compound; space group; system; functional; remark; surface energy σ [J m-2]
TaMoN; R3m; (11-20) surface, 5.9 Å film; HSE06; doubtful: it includes the strain energy of another functional's geometry; 2.63
Y-Au-Cu compound Y5AuCu4; P4/mmm, no. 123; (101) slab, 10.2-Å-thick slab; PBEsol; -; 1.47
Gd2Ge2O7; C2/m, no. 12; (110) slab, 11.1-Å-thick slab; SevenNet-0 (machine-learned potential); -; 0.83
Ag-Cu-Ga compound AgCuGa4; P4/mmm, no. 123; (101) slab, 10.2-Å-thick slab; MACE-MPA-0 (machine-learned potential); -; 0.59